DFT results

Q: What does r²SCAN+rVV10 on rev-vdW-DF2 geometries give for an ordered monolayer of the thiol C6HF5S (R-SH → RS* + ½ H2, R = pentafluorophenyl) on bare W(110) (3.54 molecules per nm², 2 per cell) (remark: this kind of calculation missed its lab check; such changes were mostly too negative; a packing with broken molecules is lower, so the layer may not last)?
A: The Φ_coated − Φ_uncoated is -0.13 eV.

Q: What does PBE0-D3(BJ)//ωB97X-D3(BJ) give for the gas-phase ligand-exchange reaction Rh(C2H5)2Cl + Zn(C2H5)2 → Rh(C2H5)3 + Zn(C2H5)Cl (remark: not checked against measurements; the saddle lies below the separated products)?
A: The enthalpy of activation at 298 K (singlet pathway, from separated reactants) is -63.1 kJ/mol.

Q: What does r²SCAN+rVV10 give for a gain peak (mostly the symmetric Ge-H stretch of GeH3 bonded to Ge) in the infrared difference spectrum (after less before, reacting groups only, field normal to the surface, 20 cm-1 line width) of the step Ge2H6(g) → GeH3* + GeH3* (at two bonded surface atoms (bare Si and bare Ge)) on Si(110) with adsorbed H covering the rest of the surface (1.3 nm² cell) (remark: not checked against measurements; the product may have lower forms)?
A: The increase in infrared intensity per cell (equivalent single line of the same height) is 67 km/mol.

Task: estimate the HSE06 on r²SCAN geometries result for an O atom (bonded to 2 In; to 3 In without the defect; 3.02 Å from the defect) at interstitial H (charge -1; as a hydroxyl; nearest metals Ga at 2.5 Å, In at 2.5 Å, In at 2.9 Å, In at 2.9 Å and Ga at 2.9 Å) in In-Ga-O in the amorphous phase (In:Ga at. ratio 2:1) (remark: such values missed their lab check; a learned potential made the glass; metals trap two of the electrons, and in HSE06 such forms are almost never as stable as charge +1; includes a lasting rearrangement of the glass).
Answer: ¹⁷O quadrupole coupling constant (C_Q) 4.39 MHz

Task: estimate the r²SCAN-D4/SMD//B3LYP-D4 with no outer waters result for the binding of C3H2O4²⁻ to [Hg(C3H3O4)(OH)(H2O)2] in water to give [Hg(C3H2O4)2(H2O)]²⁻ and 2 H2O (ligand, in any protonation state: malonate) (remark: the same calculation in ωB97M-V/SMD missed its lab check; the method's mean absolute error on like measurements is 10.1 log units).
Answer: lg K for complex formation at 25 °C 8.4

Task: estimate the r2SCAN meta-GGA result for an O vacancy holding one H in amorphous Ga-Sn-Zn oxide (Ga:Sn:Zn = 1:2:4) (Fermi level at the conduction band minimum, against ½O2 and ½H2) (remark: a learned potential made the glass; not checked against measurements; some of its traps are shallow in r2SCAN, and may ionise in a larger cell; at some sites another trap is over 1 eV lower).
Answer: standard deviation of the defect formation energy across sites (q = -1) 0.41 eV

Q: What does HSE06+D3(BJ) give for an O vacancy near the interface of amorphous Al2O3 on SnO(001) (2.6 Å into the amorphous Al2O3 from interface 2, at a site bonded to 3 Al) (remark: one site in one model)?
A: The net spin moment of the cell at charge 0 is 0.00 μ_B and the R_min(Al-Al) across the vacancy (charge 0) is 2.57 Å.

Task: estimate the PBEsol ΔSCF on r²SCAN+rVV10 geometries result for a surface Hf atom (bonded to 6 O, and to F of the adsorbate; 2.4 Å below the adsorbate-free surface's top heavy atom) beside reacted HF (split into F (on Hf) and H (on O)) on hydroxylated (-111) surface of monoclinic HfO2 (2.3 terminal OH/nm², 2.3 bridging OH/nm², 2.3 H2O/nm²) (coverage 0.76 per nm²) (remark: its lab check passed, but had no case like this; other products may be lower; less sure for a transition metal in a compound).
Answer: hafnium 4f7/2 core-electron binding energy shift (ΔCEBE) from the same level in the substrate 0.20 eV